Calculated properties

## the fcc Cu(111) / 3 C atoms per nm² / fcc Cu(111) junction, listed from the bottom up, close-packed rows parallel, the two leads aligned
RPBE results
remark: the same calculation in r2SCAN missed its lab check; an idealized interface
work of separation (at the weakest cut): 1.94 J/m²

## wurtzite AlN co-doped with Zn (16.7% of cation sites) and Si (16.7% of cation sites), stress-free, one quasi-random Al32Zn8Si8N48 cell
r²SCAN+rVV10 results
static permittivity perpendicular to c (at fixed strain): 8.52
static permittivity along c (at fixed strain): 9.68

## O2 adsorbed on bare RuAl(110), coverage 1.00 per nm², intact
r²SCAN+rVV10 results
remark: at best metastable, as a reacted form is lower in r2SCAN+rVV10
net Bader charge on the adsorbate: -0.80 e
work function change on adsorption: 0.36 eV
magnitude of the adsorbate's Hirshfeld spin moment: 0.02 μB

## SiO2 [P3121], α-quartz structure, in shear on (0001) along [-12-10], other stresses relaxed
PBEsol results
remark: the structure may change to another form before the highest stress; the indices depend on the axes' setting, which may be turned 180° about c from the usual one; past the first instability in r2SCAN
true shear stress (at 24.5% shear strain): 11.6 GPa
true shear stress (at 25.4% shear strain): 11.4 GPa
true shear stress (at 26.2% shear strain): 10.9 GPa
true shear stress (at 28% shear strain): 9.92 GPa

## gaseous Zr(OEt)2, name: diethoxozirconium
PBE0-D3(BJ)//ωB97X-D3(BJ) results
remark: not checked against measurements
anion vertical detachment energy: 0.58 eV

## clean tungsten (110) surface, tetrakis(dimethylamido)hafnium adsorbed on a full inhibitor layer of HCOOH (bound by HCOOH → CHO2* + ½ H2; 7.4 per nm²), 1.48 nm² cell, gas at 10 Pa
transition-state theory on optB88-vdW//r²SCAN+rVV10 results
remark: not checked against measurements; with estimated vibrations
log10 of the equilibrium fractional coverage by the intact molecule, ignoring reactions (250 °C): -6.5

## adsorbate-free Rh(111), surface Rh atom (bonded to 9 Rh, and to C of the adsorbate; 0.2 Å above the adsorbate-free surface's top heavy atom) beside intact adsorbed acetylacetone (enol), coverage 1.01 per nm²
r²SCAN on r²SCAN+rVV10 geometries results
Bader charge of Rh (ground state): 0.03 e
Bader charge of Rh (with the core hole, counting its charge): -0.09 e

## gas-phase reaction AlMe2Cl(py) → AlMe2Cl + pyridine, py: pyridine
a collision-limit estimate on ωB97M-V//PBE0-D3(BJ) results
remark: not checked against measurements
log10 of an upper bound on the high-pressure rate constant in s⁻¹ (200 °C): 5.0
log10 of an upper bound on the high-pressure rate constant in s⁻¹ (300 °C): 7.3
log10 of an upper bound on the high-pressure rate constant in s⁻¹ (400 °C): 9.0

## isolated neutral S–Zr atom pair, lowest electronic state found, spin-unrestricted
scalar-relativistic r²SCAN results
expectation value of S² (1.8 Å apart): 2.01
expectation value of S² (2 Å apart): 2.01

## gaseous GaCl3(SMe2), name: trichloro(dimethyl sulfide)gallium
B2GP-PLYP-D3(BJ)//ωB97X-D3(BJ) results
remark: not checked against measurements
vertical ionization energy: 10.49 eV
adiabatic ionization energy (the cation is in loosely held pieces): 9.35 eV
adiabatic electron affinity (the anion is in loosely held pieces): 0.97 eV
anion vertical detachment energy (the anion is in loosely held pieces): 3.44 eV

## rutile GeO2 [P42/mnm], interstitial Cu, in the lowest form on its migration path
PBEsol results
remark: not checked against measurements
relaxation volume (charge +2, Fermi level at the valence band top): 15.4 Å³
relaxation volume (charge +2, Fermi level at the conduction band bottom): 31.9 Å³

## amorphous Ga2O3, Ga atom (with a share of the trapped electrons; neighbours O at 1.90 and 1.95 Å; H at 1.68 Å; nearest metal Ga at 2.47 Å; 1.2 Å from the defect) at an O vacancy holding one H (charge -1; as H on metal; the missing O was bonded to 4 Ga; nearest metals Ga at 1.2 Å, Ga at 1.5 Å, Ga at 3.2 Å, Ga at 3.4 Å and Ga at 3.4 Å)
r2SCAN results
remark: such values missed their lab check; a learned potential made the glass; metals trap two of the electrons, and in HSE06 such forms are almost never as stable as charge +1
quadrupole coupling C_Q of ⁷¹Ga: -25.6 MHz
field-gradient asymmetry η: 0.81

## gaseous InMe2(vinyl), name: dimethyl(vinyl)indium
ωB97X-D3(BJ) results
Hirshfeld charge on the In atom: 0.59 e
Hirshfeld charge on each methyl ligand: -0.19 e
Hirshfeld charge on the vinyl ligand: -0.20 e

## isolated neutral He–Si atom pair, lowest electronic state found, the interaction energy over the bare nuclei's repulsion
scalar-relativistic r²SCAN results
remark: not checked against measurements
screening function (0.25 Å apart): 0.289
screening function (0.3 Å apart): 0.246
screening function (0.35 Å apart): 0.215
screening function (0.4 Å apart): 0.188
screening function (0.45 Å apart): 0.163
screening function (0.5 Å apart): 0.139

## low-density a-InGaZnO4 model with ρ = 4.75 g·cm⁻³, Zn atom (bonded to 4 O; 3.61 Å from the defect) (the higher in coupling of 2 such) at interstitial H (charge +1; as a hydroxyl; nearest metals In at 2.6 Å, In at 2.6 Å, Ga at 2.8 Å, Zn at 3.4 Å and In at 3.5 Å)
HSE06 on r²SCAN geometries results
remark: such values missed their lab check; a learned potential made the glass
quadrupole coupling C_Q of ⁶⁷Zn: 27.2 MHz

## α-AlF3(01-12) with one added AlF3 unit, ligand transfer F* + AlCl(CH3)2 → CH3* + AlFCl(CH3), which hands CH3 to the added Al atom (originally bonded to 5 F; already with 2 CH3 in place of as many F), 1.92 nm² cell
rev-vdW-DF2//r²SCAN+rVV10 results
remark: r2SCAN+rVV10 missed its lab check on barriers; a higher saddle may lie on the way
activation barrier (from the adsorbed state): 1.80 eV
transition-state energy (relative to the separated reactants): -0.16 eV

## molecule of C3H7NO2 in an aqueous environment, singlet, protonated at amine N; ligand, in any protonation state: β-alaninate
ωB97M-V/SMD//B3LYP-D4 with no outer waters results
HOMO energy: -9.791 eV
LUMO energy (may be a diffuse state): 1.087 eV
continuum solvation energy: -177.6 kJ/mol
dipole moment: 16.39 D

## gas-phase dissociation OEt → HCHO + CH3, parent molecule: ethoxyl radical
ωB97M-V//ωB97X-D3(BJ) results
remark: not checked against measurements; a structure keeps a stray imaginary mode
bond dissociation energy at 0 K: 0.61 eV

## amorphous oxide with a metal composition of In:Ga:Zn = 4:2:3, 24 Zn atoms, defect-free, quenched sample 4
r2SCAN results
remark: such values missed their lab check; a learned potential made the glass
mean size of the quadrupole coupling C_Q of ⁶⁷Zn (over all): 22.7 MHz
mean size of the quadrupole coupling C_Q of ⁶⁷Zn (over the 20 bonded to 4 O): 23.8 MHz
mean size of the quadrupole coupling C_Q of ⁶⁷Zn (over the 4 bonded to 5 O): 17.0 MHz

## baddeleyite-type hafnium oxide, oxygen divacancy (V_{O}–V_{O}), in its lowest form at each charge
DD-r²SCAN results
remark: the pair may not be bound; its two charges lie on unlike sites or axes; not checked against measurements
transition level above valence band (+4/+3): 3.49 eV
pressure coefficient of the transition level's height above the valence band (+4/+3): -38 meV/GPa
pressure coefficient of the transition level's depth below the conduction band (+4/+3): 45 meV/GPa

## In2O3 with an amorphous structure, O atom (bonded to 4 In; 3.82 Å from the defect) at an O vacancy (charge 0; the missing O was bonded to 4 In; nearest metals In at 2.0 Å, In at 2.0 Å, In at 2.4 Å, In at 2.7 Å and In at 4.0 Å)
LAK on r²SCAN geometries results
remark: such values missed their lab check; a learned potential made the glass; it may ionize in a larger cell
quadrupole coupling C_Q of ¹⁷O: -2.16 MHz

## the gas-phase dissociative ionization e⁻ + TiCl(NMe2) → TiCl⁺ + NMe2 + 2 e⁻
CCSD(T)//ωB97X-D3(BJ) results
remark: not checked against measurements
thermochemical threshold energy at 0 K: 10.83 eV

## Zn in place of one Si atom 1.9 Å below the Si-terminated TaSi2(10-12) surface
r²SCAN+rVV10 on rescaled rev-vdW-DF2 geometries results
remark: the same calculation in rev-vdW-DF2 missed its lab check on pure metals
substitution energy (Zn taken from solid Zn, Si returned to solid Si): 1.33 eV
segregation energy (from the like site 4.2 Å deep, negative if this site is favored): 0.31 eV

## monoclinic zirconia, oxygen–chlorine defect pair (O_{i}–Cl_{O}), charge +1, on the O site with 3 Zr at 2.05 to 2.16 Å, atom: Zr with 6 O at 2.03 to 2.32 Å and 1 Cl at 2.45 Å, 2.5 Å from the defect
r²SCAN ΔSCF results
remark: such values missed their lab check, which had only other elements
core-level Zr 3d binding-energy shift (relative to the perfect crystal): 0.23 eV
initial-state part of the Zr 3d shift (relative to the perfect crystal): 0.31 eV
final-state (screening) part of the Zr 3d shift (relative to the perfect crystal): -0.08 eV